Relaxed structures from a DFT study of P at the coincidence interface of Cu(111) with Al-terminated wurtzite AlN(0001)

They can include metastable forms and reference structures, such as a clean host or a free molecule. Learned potentials proposed many of the starting structures, and made any amorphous part.

A slab (Al36Cu90N36P), relaxed in r2SCAN with the first 31 atoms held:
163
Lattice="8.849 2.1896 0 -6.3207 6.5687 0 0 0 35.53" pbc="T T F"
Al -0.415 1.694 14.159
Al 2.531 2.423 14.184
Al 5.483 3.157 14.184
Al -2.521 3.886 14.184
Al 0.422 4.619 14.184
Al 3.371 5.346 14.184
Al -4.636 6.073 14.159
Al -1.685 6.801 14.184
Al 1.267 7.539 14.159
N 2.531 8.751 14.692
N -2.099 2.185 14.769
N 0.847 2.913 14.765
N 3.795 3.642 14.85
N 1.684 5.836 14.769
N 4.637 6.56 14.765
N -3.369 7.286 14.769
N -0.42 8.023 14.765
N -1.261 5.102 14.871
Cu 2.531 8.751 16.649
Cu 6.308 2.038 16.653
Cu -1.423 2.163 16.673
Cu 3.805 2.225 16.668
Cu 1.149 2.268 16.653
Cu -0.071 4.347 16.747
Cu 2.562 4.343 16.668
Cu -2.511 4.448 16.747
Cu 5.018 4.36 16.668
Cu 1.365 6.431 16.673
Cu -1.203 6.511 16.747
Cu 3.928 6.621 16.653
Cu -3.726 6.712 16.673
Al 0.844 2.911 6.504
Al 3.796 3.642 6.502
Al -1.262 5.102 6.501
Al 4.638 6.563 6.504
Al -0.417 8.021 6.504
Al 2.531 8.752 6.513
Al 6.747 4.372 6.877
Al 1.688 5.833 6.878
Al -3.369 7.29 6.875
N -0.398 1.691 7.237
N 2.526 2.446 7.229
N 5.466 3.141 7.23
N -2.531 3.906 7.23
N 0.409 4.601 7.229
N 3.394 5.34 7.229
N -4.647 6.059 7.237
N -1.663 6.799 7.23
N 1.261 7.556 7.236
Al -0.396 1.69 9.166
Al 2.526 2.448 9.157
Al 5.464 3.14 9.157
Al -2.532 3.908 9.157
Al 0.408 4.598 9.156
Al 3.396 5.339 9.157
Al -4.648 6.058 9.166
Al -1.66 6.8 9.156
Al 1.26 7.558 9.166
N 6.742 4.374 9.716
N 1.688 5.829 9.715
N -3.366 7.293 9.716
N 0.849 2.915 9.766
N 3.795 3.642 9.761
N -1.261 5.102 9.762
N 4.638 6.558 9.766
N -0.422 8.023 9.766
N 2.531 8.751 9.763
Al 0.849 2.914 11.678
Al 3.795 3.642 11.669
Al 6.743 4.375 11.658
Al -1.261 5.102 11.67
Al 1.686 5.829 11.658
Al 4.638 6.558 11.679
Al -3.365 7.291 11.658
Al -0.422 8.023 11.678
Al 2.531 8.751 11.676
N -0.423 1.702 12.238
N -4.625 6.076 12.238
N 1.264 7.528 12.237
N 2.539 2.424 12.262
N 5.478 3.163 12.262
N -2.521 3.887 12.264
N 0.421 4.618 12.264
N 3.369 5.339 12.262
N -1.684 6.801 12.264
Cu 5.039 1.443 18.73
Cu -0.021 1.45 18.684
Cu 2.5 1.49 18.714
Cu 3.794 3.64 18.736
Cu 6.304 3.594 18.713
Cu 1.27 3.661 18.729
Cu -5.042 5.85 18.686
Cu 2.581 5.836 18.713
Cu 5.075 5.816 18.73
Cu 1.278 7.998 18.684
Cu -1.273 3.618 18.767
Cu 0.027 5.831 18.766
Cu -2.539 5.85 18.768
Cu 1.262 0.716 20.779
Cu -2.531 2.893 20.806
Cu 0.007 2.901 20.797
Cu 2.53 2.91 20.806
Cu 5.052 2.902 20.805
Cu 7.586 2.9 20.777
Cu -3.795 5.09 20.798
Cu -1.262 5.093 20.816
Cu 1.277 5.095 20.805
Cu 3.799 5.091 20.805
Cu -2.534 7.292 20.807
Cu 0 7.288 20.797
Cu 2.532 7.284 20.777
Cu 2.526 8.739 22.837
Cu -1.265 2.17 22.851
Cu 1.267 2.168 22.856
Cu 3.787 2.171 22.878
Cu 6.317 2.174 22.855
Cu -2.535 4.358 22.867
Cu 0.002 4.355 22.866
Cu 2.53 4.361 22.877
Cu 5.055 4.356 22.876
Cu -3.795 6.548 22.853
Cu 3.788 6.546 22.855
Cu -1.264 6.553 22.868
Cu 1.263 6.551 22.852
Cu -0.002 1.44 24.905
Cu 2.517 1.431 24.936
Cu 5.05 1.44 24.932
Cu -1.27 3.625 24.926
Cu 1.264 3.627 24.933
Cu 3.79 3.626 24.949
Cu 6.324 3.625 24.936
Cu -5.059 5.814 24.905
Cu -2.532 5.819 24.925
Cu -0.002 5.814 24.925
Cu 2.523 5.824 24.936
Cu 5.05 5.814 24.933
Cu 1.257 8.005 24.905
Cu 1.242 0.693 26.974
Cu -2.525 2.879 26.994
Cu -0.004 2.908 26.974
Cu 2.517 2.881 26.997
Cu 5.064 2.892 26.997
Cu 7.596 2.882 26.974
Cu -3.786 5.072 26.974
Cu -1.269 5.083 26.98
Cu 1.264 5.096 26.993
Cu 3.78 5.091 26.997
Cu -2.551 7.269 26.994
Cu -0.021 7.266 26.974
Cu 2.523 7.29 26.974
Cu -1.246 2.144 29.039
Cu 1.255 2.137 29.044
Cu 3.804 2.158 29.026
Cu 6.339 2.167 29.041
Cu -2.526 4.333 29.019
Cu 2.513 4.335 29.025
Cu 0.004 4.364 29.019
Cu 5.043 4.364 29.026
Cu -3.822 6.526 29.04
Cu -1.287 6.541 29.02
Cu 1.26 6.565 29.039
Cu 3.77 6.553 29.042
P 2.527 8.727 29.043

A slab (Al36Cu90N36P, net moment 0.7 μB), relaxed in r2SCAN with the first 31 atoms held:
163
Lattice="8.849 2.1896 0 -6.3207 6.5687 0 0 0 35.53" pbc="T T F"
Al -0.415 1.694 14.159
Al 2.531 2.423 14.184
Al 5.483 3.157 14.184
Al -2.521 3.886 14.184
Al 0.422 4.619 14.184
Al 3.371 5.346 14.184
Al -4.636 6.073 14.159
Al -1.685 6.801 14.184
Al 1.267 7.539 14.159
N 2.531 8.751 14.692
N -2.099 2.185 14.769
N 0.847 2.913 14.765
N 3.795 3.642 14.85
N 1.684 5.836 14.769
N 4.637 6.56 14.765
N -3.369 7.286 14.769
N -0.42 8.023 14.765
N -1.261 5.102 14.871
Cu 2.531 8.751 16.649
Cu 6.308 2.038 16.653
Cu -1.423 2.163 16.673
Cu 3.805 2.225 16.668
Cu 1.149 2.268 16.653
Cu -0.071 4.347 16.747
Cu 2.562 4.343 16.668
Cu -2.511 4.448 16.747
Cu 5.018 4.36 16.668
Cu 1.365 6.431 16.673
Cu -1.203 6.511 16.747
Cu 3.928 6.621 16.653
Cu -3.726 6.712 16.673
P 7.148 2.674 4.683
Al 6.04 1.54 6.474
Al 8.665 2.236 6.498
Al 6.815 4.225 6.473
Al -1.17 5.075 6.47
Al 0.775 2.939 6.599
Al 1.614 5.847 6.599
Al 4.644 6.556 6.916
Al -3.359 7.292 6.918
Al 3.809 3.639 7.012
N -2.491 3.84 7.096
N -4.703 6.095 7.093
N -1.629 6.825 7.096
N 2.495 2.437 7.214
N 3.336 5.355 7.215
N -0.387 1.716 7.333
N 5.48 3.156 7.316
N 0.436 4.612 7.319
N 1.283 7.501 7.334
Al -2.477 3.859 9.088
Al -4.691 6.091 9.143
Al -1.626 6.802 9.089
Al -0.419 1.702 9.185
Al 2.485 2.435 9.2
Al 5.514 3.147 9.193
Al 0.426 4.614 9.188
Al 3.329 5.362 9.2
Al 1.262 7.531 9.185
N -4.196 4.377 9.64
N -3.358 7.278 9.639
N 3.785 3.645 9.708
N -1.274 5.105 9.727
N -2.106 2.194 9.776
N 0.839 2.918 9.803
N 1.678 5.831 9.803
N -0.427 8.014 9.777
N 2.522 8.754 9.781
Al -4.201 4.371 11.645
Al -3.358 7.283 11.644
Al -2.104 2.191 11.682
Al 0.841 2.915 11.7
Al 3.795 3.642 11.661
Al -1.267 5.104 11.652
Al 1.679 5.832 11.699
Al -0.424 8.018 11.684
Al 2.526 8.753 11.687
N -0.423 1.7 12.25
N 2.544 2.418 12.238
N 3.382 5.343 12.238
N -4.62 6.071 12.208
N 1.26 7.535 12.25
N 5.471 3.162 12.252
N -2.527 3.897 12.253
N 0.408 4.619 12.27
N -1.688 6.797 12.253
Cu 5.04 1.445 18.731
Cu -0.02 1.453 18.684
Cu 2.499 1.492 18.713
Cu 3.795 3.643 18.737
Cu 6.307 3.595 18.713
Cu 1.27 3.665 18.729
Cu 2.582 5.842 18.713
Cu 5.078 5.819 18.73
Cu -5.04 5.853 18.685
Cu 1.279 8.001 18.684
Cu -1.272 3.619 18.764
Cu 0.029 5.834 18.764
Cu -2.538 5.854 18.765
Cu 1.26 0.719 20.782
Cu -2.528 2.895 20.804
Cu 0.006 2.904 20.797
Cu 2.527 2.912 20.802
Cu 5.055 2.905 20.802
Cu 7.588 2.902 20.781
Cu -3.795 5.096 20.797
Cu -1.262 5.097 20.808
Cu 1.278 5.103 20.804
Cu 3.798 5.098 20.803
Cu -2.537 7.295 20.805
Cu 0.002 7.293 20.796
Cu 2.534 7.292 20.781
Cu -1.264 2.172 22.856
Cu 1.261 2.175 22.858
Cu 3.788 2.178 22.867
Cu 6.321 2.177 22.859
Cu -2.531 4.363 22.859
Cu 0.001 4.366 22.858
Cu 2.529 4.367 22.866
Cu 5.055 4.364 22.867
Cu -3.8 6.556 22.857
Cu -1.268 6.557 22.859
Cu 1.265 6.561 22.856
Cu 3.79 6.558 22.859
Cu 2.526 8.747 22.856
Cu -0.005 1.444 24.931
Cu 2.516 1.444 24.922
Cu 5.051 1.447 24.921
Cu -1.266 3.635 24.916
Cu 1.258 3.638 24.923
Cu 3.788 3.637 24.928
Cu 6.323 3.633 24.923
Cu -5.065 5.829 24.93
Cu -2.537 5.826 24.915
Cu -0.005 5.831 24.915
Cu 2.524 5.835 24.924
Cu 5.053 5.827 24.924
Cu 1.262 8.019 24.93
Cu 1.236 0.702 27.016
Cu -2.535 2.899 26.967
Cu -0.007 2.895 26.978
Cu 2.521 2.899 26.973
Cu 5.051 2.906 26.973
Cu 7.597 2.891 27.017
Cu -3.809 5.095 26.978
Cu -1.272 5.093 26.964
Cu 1.258 5.095 26.966
Cu 3.78 5.093 26.973
Cu -2.54 7.283 26.966
Cu -0.001 7.287 26.978
Cu 2.52 7.304 27.016
Cu -1.283 2.196 28.989
Cu 1.267 2.194 28.993
Cu 3.776 2.172 29.02
Cu 6.289 2.173 28.992
Cu -2.539 4.369 29.016
Cu -0.012 4.357 29.016
Cu 2.524 4.369 29.02
Cu 5.053 4.355 29.02
Cu 1.242 6.531 28.989
Cu 3.797 6.531 28.992
Cu -3.776 6.55 28.989
Cu -1.265 6.552 29.016

A slab (Al36Cu91N36, net moment 0.2 μB), relaxed in r2SCAN with the first 31 atoms held:
163
Lattice="8.849 2.1896 0 -6.3207 6.5687 0 0 0 35.53" pbc="T T F"
Al -0.415 1.694 14.159
Al 2.531 2.423 14.184
Al 5.483 3.157 14.184
Al -2.521 3.886 14.184
Al 0.422 4.619 14.184
Al 3.371 5.346 14.184
Al -4.636 6.073 14.159
Al -1.685 6.801 14.184
Al 1.267 7.539 14.159
N 2.531 8.751 14.692
N -2.099 2.185 14.769
N 0.847 2.913 14.765
N 3.795 3.642 14.85
N 1.684 5.836 14.769
N 4.637 6.56 14.765
N -3.369 7.286 14.769
N -0.42 8.023 14.765
N -1.261 5.102 14.871
Cu 2.531 8.751 16.649
Cu 6.308 2.038 16.653
Cu -1.423 2.163 16.673
Cu 3.805 2.225 16.668
Cu 1.149 2.268 16.653
Cu -0.071 4.347 16.747
Cu 2.562 4.343 16.668
Cu -2.511 4.448 16.747
Cu 5.018 4.36 16.668
Cu 1.365 6.431 16.673
Cu -1.203 6.511 16.747
Cu 3.928 6.621 16.653
Cu -3.726 6.712 16.673
Al 8.785 2.202 6.527
Al 3.794 3.643 6.493
Al -1.202 5.085 6.491
Al -2.066 2.151 6.572
Al 0.807 2.941 6.6
Al 1.643 5.826 6.598
Al -0.371 8.03 6.567
Al 2.961 0.742 6.934
Al 4.633 6.54 6.932
N 2.514 2.457 7.219
N 5.472 3.159 7.214
N -2.498 3.881 7.194
N 3.343 5.327 7.222
N -4.663 6.083 7.188
N -1.656 6.795 7.195
N -0.402 1.695 7.276
N 0.422 4.616 7.291
N 1.28 7.526 7.272
Al 5.479 3.157 9.132
Al -2.491 3.875 9.149
Al -1.646 6.796 9.149
Al -0.417 1.697 9.173
Al 2.519 2.462 9.164
Al 0.423 4.616 9.177
Al 3.344 5.321 9.165
Al -4.668 6.085 9.189
Al 1.267 7.534 9.17
N 4.64 6.553 9.683
N -3.362 7.297 9.682
N 5.899 1.459 9.751
N 0.845 2.915 9.773
N 3.8 3.641 9.754
N 6.739 4.37 9.751
N -1.263 5.103 9.76
N 1.685 5.831 9.773
N 2.521 8.753 9.769
Al 0.846 2.914 11.684
Al 3.799 3.641 11.667
Al 6.741 4.373 11.671
Al -1.262 5.102 11.671
Al 1.684 5.831 11.683
Al 4.639 6.554 11.657
Al -3.362 7.294 11.655
Al -0.422 8.027 11.672
Al 2.525 8.753 11.683
N -0.422 1.702 12.242
N -4.623 6.072 12.214
N 1.26 7.533 12.242
N 2.54 2.424 12.254
N 5.476 3.16 12.263
N -2.527 3.89 12.254
N 0.416 4.616 12.269
N 3.376 5.341 12.254
N -1.684 6.803 12.254
Cu 5.04 1.444 18.731
Cu -0.02 1.452 18.685
Cu 2.499 1.49 18.713
Cu 3.796 3.642 18.737
Cu 6.307 3.594 18.712
Cu 1.27 3.663 18.73
Cu 2.58 5.84 18.712
Cu 5.077 5.817 18.73
Cu -5.042 5.851 18.685
Cu 1.279 8 18.685
Cu -1.273 3.618 18.765
Cu 0.029 5.833 18.765
Cu -2.54 5.853 18.765
Cu 1.261 0.717 20.781
Cu -2.529 2.894 20.805
Cu 0.006 2.903 20.798
Cu 2.528 2.91 20.802
Cu 5.055 2.904 20.802
Cu 7.588 2.902 20.78
Cu -3.795 5.093 20.798
Cu -1.262 5.096 20.81
Cu 1.277 5.1 20.805
Cu 3.798 5.096 20.802
Cu -2.535 7.294 20.806
Cu 0.002 7.291 20.798
Cu 2.533 7.289 20.78
Cu 2.526 8.742 22.849
Cu -1.265 2.17 22.857
Cu 1.263 2.171 22.858
Cu 3.789 2.174 22.867
Cu 6.319 2.175 22.858
Cu -2.532 4.361 22.863
Cu 0 4.361 22.863
Cu 2.528 4.362 22.867
Cu 5.053 4.361 22.867
Cu -3.798 6.552 22.857
Cu -1.267 6.553 22.863
Cu 1.263 6.554 22.857
Cu 3.788 6.553 22.858
Cu -0.006 1.444 24.921
Cu 2.522 1.444 24.926
Cu 5.052 1.446 24.926
Cu -1.27 3.634 24.924
Cu 1.259 3.633 24.926
Cu 3.787 3.635 24.932
Cu 6.316 3.635 24.926
Cu -5.064 5.825 24.921
Cu -2.535 5.824 24.923
Cu -0.005 5.825 24.923
Cu 2.522 5.825 24.926
Cu 5.05 5.825 24.926
Cu 1.259 8.015 24.921
Cu 1.255 0.709 26.982
Cu -2.537 2.899 26.982
Cu -0.009 2.899 26.981
Cu 2.519 2.899 26.984
Cu 5.049 2.899 26.984
Cu 7.577 2.899 26.981
Cu -3.803 5.089 26.981
Cu -1.273 5.089 26.98
Cu 1.255 5.088 26.982
Cu 3.783 5.089 26.984
Cu -2.537 7.279 26.982
Cu -0.008 7.279 26.981
Cu 2.519 7.278 26.981
Cu -1.272 2.168 29.023
Cu 1.256 2.167 29.025
Cu 3.785 2.168 29.025
Cu 6.314 2.168 29.024
Cu -2.537 4.358 29.022
Cu -0.009 4.357 29.022
Cu 2.519 4.358 29.025
Cu 5.049 4.358 29.024
Cu -3.801 6.547 29.023
Cu -1.272 6.547 29.022
Cu 1.256 6.547 29.023
Cu 3.784 6.548 29.024
Cu 2.52 8.737 29.024

A slab (Al36Cu91N36P, net moment 0.8 μB), relaxed in r2SCAN with the first 31 atoms held:
164
Lattice="8.849 2.1896 0 -6.3207 6.5687 0 0 0 35.53" pbc="T T F"
Al -0.415 1.694 14.159
Al 2.531 2.423 14.184
Al 5.483 3.157 14.184
Al -2.521 3.886 14.184
Al 0.422 4.619 14.184
Al 3.371 5.346 14.184
Al -4.636 6.073 14.159
Al -1.685 6.801 14.184
Al 1.267 7.539 14.159
N 2.531 8.751 14.692
N -2.099 2.185 14.769
N 0.847 2.913 14.765
N 3.795 3.642 14.85
N 1.684 5.836 14.769
N 4.637 6.56 14.765
N -3.369 7.286 14.769
N -0.42 8.023 14.765
N -1.261 5.102 14.871
Cu 2.531 8.751 16.649
Cu 6.308 2.038 16.653
Cu -1.423 2.163 16.673
Cu 3.805 2.225 16.668
Cu 1.149 2.268 16.653
Cu -0.071 4.347 16.747
Cu 2.562 4.343 16.668
Cu -2.511 4.448 16.747
Cu 5.018 4.36 16.668
Cu 1.365 6.431 16.673
Cu -1.203 6.511 16.747
Cu 3.928 6.621 16.653
Cu -3.726 6.712 16.673
P -2.927 5.595 4.699
Al 0.876 2.909 6.503
Al 3.765 3.632 6.463
Al -4.104 4.502 6.489
Al -1.419 5.147 6.488
Al -3.351 7.144 6.503
Al -6.282 6.562 6.596
Al 1.7 5.823 6.852
Al -2.1 2.209 6.992
Al -0.447 8.016 7.002
N 2.554 2.366 7.142
N 0.358 4.628 7.117
N 3.435 5.38 7.118
N -0.395 1.7 7.22
N 5.451 3.175 7.234
N 1.272 7.549 7.237
N -2.529 3.888 7.338
N -4.675 6.083 7.329
N -1.685 6.805 7.34
Al 2.538 2.402 9.076
Al 0.388 4.601 9.099
Al 3.417 5.352 9.097
Al -0.381 1.689 9.175
Al 5.45 3.17 9.213
Al -2.534 3.914 9.209
Al -4.634 6.077 9.183
Al -1.709 6.787 9.212
Al 1.293 7.547 9.213
N -2.094 2.179 9.726
N 0.865 2.924 9.715
N 3.769 3.647 9.724
N 1.696 5.809 9.667
N -0.418 8.028 9.732
N 2.944 0.734 9.783
N -1.25 5.099 9.786
N -6.316 6.568 9.783
N 4.629 6.558 9.784
Al 1.691 5.816 11.644
Al -2.099 2.186 11.673
Al 0.858 2.918 11.652
Al 3.781 3.644 11.652
Al -1.254 5.1 11.684
Al -6.313 6.565 11.691
Al 4.632 6.557 11.688
Al -3.371 7.297 11.683
Al -0.422 8.023 11.679
N -0.414 1.709 12.231
N 5.472 3.163 12.242
N -4.627 6.073 12.25
N 1.264 7.521 12.218
N 2.536 2.433 12.265
N -2.522 3.887 12.263
N 0.429 4.614 12.256
N 3.366 5.336 12.257
N -1.679 6.802 12.263
Cu 5.041 1.445 18.731
Cu -0.019 1.452 18.685
Cu 2.5 1.491 18.713
Cu 3.796 3.643 18.737
Cu 6.308 3.595 18.712
Cu 1.271 3.664 18.731
Cu 2.582 5.841 18.712
Cu 5.078 5.818 18.73
Cu -5.041 5.852 18.685
Cu 1.28 8.001 18.685
Cu -1.272 3.619 18.765
Cu 0.03 5.834 18.765
Cu -2.539 5.854 18.765
Cu 1.263 0.719 20.781
Cu -2.527 2.896 20.805
Cu 0.008 2.905 20.798
Cu 2.53 2.912 20.802
Cu 5.057 2.906 20.802
Cu 7.59 2.903 20.78
Cu -3.794 5.095 20.798
Cu -1.26 5.097 20.809
Cu 1.279 5.102 20.805
Cu 3.8 5.098 20.802
Cu -2.533 7.295 20.806
Cu 0.004 7.293 20.798
Cu 2.535 7.291 20.78
Cu 2.528 8.745 22.849
Cu -1.262 2.173 22.857
Cu 1.266 2.173 22.858
Cu 3.792 2.177 22.867
Cu 6.321 2.177 22.858
Cu -2.529 4.363 22.863
Cu 0.003 4.364 22.863
Cu 2.531 4.364 22.867
Cu 5.055 4.364 22.867
Cu -3.795 6.554 22.857
Cu -1.265 6.556 22.863
Cu 1.266 6.557 22.857
Cu 3.79 6.555 22.858
Cu -0.002 1.448 24.921
Cu 2.526 1.447 24.926
Cu 5.055 1.449 24.926
Cu -1.266 3.637 24.924
Cu 1.262 3.636 24.926
Cu 3.79 3.638 24.932
Cu 6.319 3.639 24.926
Cu -5.061 5.828 24.921
Cu -2.532 5.828 24.923
Cu -0.002 5.828 24.923
Cu 2.525 5.828 24.925
Cu 5.053 5.829 24.926
Cu 1.263 8.018 24.92
Cu 1.259 0.713 26.981
Cu -2.533 2.903 26.982
Cu -0.005 2.902 26.981
Cu 2.523 2.902 26.984
Cu 5.053 2.903 26.984
Cu 7.581 2.903 26.981
Cu -3.799 5.093 26.981
Cu -1.269 5.093 26.98
Cu 1.259 5.092 26.981
Cu 3.787 5.092 26.984
Cu -2.533 7.282 26.982
Cu -0.004 7.282 26.981
Cu 2.523 7.282 26.981
Cu -1.268 2.172 29.023
Cu 1.26 2.171 29.025
Cu 3.789 2.172 29.025
Cu 6.318 2.173 29.024
Cu -2.533 4.362 29.022
Cu -0.005 4.361 29.022
Cu 2.524 4.362 29.025
Cu 5.053 4.362 29.024
Cu -3.796 6.551 29.023
Cu -1.268 6.552 29.022
Cu 1.26 6.551 29.023
Cu 3.788 6.552 29.024
Cu 2.525 8.741 29.024

A slab (Al36Cu91N36P, net moment 0.7 μB), relaxed in r2SCAN with the first 31 atoms held:
164
Lattice="8.849 2.1896 0 -6.3207 6.5687 0 0 0 35.53" pbc="T T F"
Al -0.415 1.694 14.159
Al 2.531 2.423 14.184
Al 5.483 3.157 14.184
Al -2.521 3.886 14.184
Al 0.422 4.619 14.184
Al 3.371 5.346 14.184
Al -4.636 6.073 14.159
Al -1.685 6.801 14.184
Al 1.267 7.539 14.159
N 2.531 8.751 14.692
N -2.099 2.185 14.769
N 0.847 2.913 14.765
N 3.795 3.642 14.85
N 1.684 5.836 14.769
N 4.637 6.56 14.765
N -3.369 7.286 14.769
N -0.42 8.023 14.765
N -1.261 5.102 14.871
Cu 2.531 8.751 16.649
Cu 6.308 2.038 16.653
Cu -1.423 2.163 16.673
Cu 3.805 2.225 16.668
Cu 1.149 2.268 16.653
Cu -0.071 4.347 16.747
Cu 2.562 4.343 16.668
Cu -2.511 4.448 16.747
Cu 5.018 4.36 16.668
Cu 1.365 6.431 16.673
Cu -1.203 6.511 16.747
Cu 3.928 6.621 16.653
Cu -3.726 6.712 16.673
P 7.147 2.674 4.683
Al 6.04 1.54 6.474
Al 8.664 2.236 6.498
Al 6.815 4.225 6.474
Al -1.17 5.076 6.47
Al 0.774 2.939 6.599
Al 1.615 5.848 6.599
Al 4.644 6.556 6.917
Al -3.36 7.292 6.916
Al 3.808 3.638 7.011
N -2.491 3.84 7.096
N -4.702 6.095 7.093
N -1.629 6.825 7.096
N 2.494 2.438 7.214
N 3.336 5.355 7.215
N -0.387 1.715 7.334
N 5.48 3.156 7.315
N 0.436 4.612 7.318
N 1.283 7.501 7.334
Al -2.477 3.859 9.089
Al -4.691 6.092 9.143
Al -1.626 6.802 9.089
Al -0.419 1.702 9.186
Al 2.485 2.435 9.2
Al 5.513 3.147 9.193
Al 0.426 4.615 9.188
Al 3.329 5.361 9.2
Al 1.262 7.531 9.186
N -4.196 4.377 9.639
N -3.358 7.278 9.639
N 3.785 3.645 9.709
N -1.274 5.106 9.727
N -2.106 2.194 9.777
N 0.838 2.918 9.803
N 1.678 5.831 9.803
N -0.427 8.014 9.777
N 2.522 8.754 9.781
Al -4.201 4.371 11.645
Al -3.358 7.283 11.644
Al -2.104 2.191 11.683
Al 0.841 2.915 11.7
Al 3.795 3.642 11.661
Al -1.267 5.104 11.652
Al 1.679 5.832 11.699
Al -0.424 8.018 11.684
Al 2.526 8.752 11.687
N 2.544 2.418 12.239
N 3.383 5.343 12.239
N -4.62 6.071 12.209
N 1.26 7.535 12.25
N -0.423 1.7 12.25
N 5.471 3.162 12.253
N -2.528 3.897 12.253
N 0.408 4.619 12.27
N -1.688 6.797 12.253
Cu 5.039 1.443 18.731
Cu -0.021 1.451 18.684
Cu 2.498 1.49 18.713
Cu 3.795 3.641 18.737
Cu 6.306 3.593 18.712
Cu 1.269 3.662 18.73
Cu 2.58 5.839 18.712
Cu 5.076 5.816 18.729
Cu -5.042 5.85 18.685
Cu 1.278 7.999 18.684
Cu -1.273 3.617 18.765
Cu 0.028 5.832 18.765
Cu -2.541 5.852 18.765
Cu 1.26 0.715 20.781
Cu -2.531 2.892 20.805
Cu 0.005 2.901 20.798
Cu 2.527 2.909 20.802
Cu 5.054 2.902 20.802
Cu 7.586 2.9 20.78
Cu -3.797 5.091 20.798
Cu -1.264 5.094 20.809
Cu 1.276 5.098 20.805
Cu 3.796 5.095 20.802
Cu -2.537 7.292 20.806
Cu 0 7.29 20.797
Cu 2.531 7.287 20.78
Cu 2.523 8.74 22.848
Cu -1.267 2.168 22.856
Cu 1.261 2.168 22.857
Cu 3.787 2.172 22.867
Cu 6.316 2.172 22.858
Cu -2.534 4.358 22.862
Cu -0.002 4.359 22.862
Cu 2.526 4.359 22.867
Cu 5.051 4.359 22.866
Cu -3.8 6.549 22.857
Cu -1.27 6.551 22.863
Cu 1.261 6.552 22.857
Cu 3.785 6.55 22.858
Cu -0.009 1.441 24.921
Cu 2.52 1.441 24.925
Cu 5.049 1.443 24.925
Cu -1.273 3.631 24.923
Cu 1.256 3.63 24.926
Cu 3.784 3.632 24.932
Cu 6.313 3.632 24.925
Cu -5.067 5.822 24.921
Cu -2.538 5.821 24.923
Cu -0.008 5.821 24.923
Cu 2.519 5.822 24.925
Cu 5.047 5.822 24.926
Cu 1.256 8.012 24.92
Cu 1.252 0.706 26.981
Cu -2.54 2.896 26.982
Cu -0.012 2.895 26.981
Cu 2.516 2.895 26.984
Cu 5.046 2.895 26.984
Cu 7.574 2.895 26.981
Cu -3.806 5.086 26.981
Cu -1.277 5.086 26.979
Cu 1.252 5.085 26.981
Cu 3.78 5.085 26.984
Cu -2.54 7.275 26.982
Cu -0.011 7.275 26.981
Cu 2.516 7.275 26.981
Cu -1.275 2.164 29.023
Cu 1.253 2.163 29.024
Cu 3.781 2.164 29.024
Cu 6.31 2.164 29.024
Cu -2.54 4.354 29.022
Cu -0.012 4.353 29.022
Cu 2.516 4.354 29.025
Cu 5.045 4.354 29.024
Cu -3.804 6.543 29.023
Cu -1.276 6.543 29.022
Cu 1.252 6.543 29.023
Cu 3.78 6.544 29.024
Cu 2.517 8.733 29.024
